Computed values

Formula, System, Functional, Remark, "Log10 of the net rate per site in s⁻¹, ignoring competing reactions (150 °C)", "Log10 of the net rate per site in s⁻¹, ignoring competing reactions (250 °C)", "Log10 of the net rate per site in s⁻¹, ignoring competing reactions (350 °C)", "Log10 of the net rate per site in s⁻¹, ignoring competing reactions (450 °C)"
amorphous SiO2 with 4.1 OH per nm², "reaction C2H3O2* + H* → AcOH at a full inhibitor layer of acetic acid (bound by AcOH + OH* → C2H3O2* + H2O; 3.4 per nm²), 1.45 nm² cell", transition-state theory on r2SCAN+rVV10, this method missed its lab check on layers' densities and losses; one patch of a glass that a learned potential made; the loss may only thin the layer; the slab has a lower form, -4.1, -0.8, 1.5, 3.1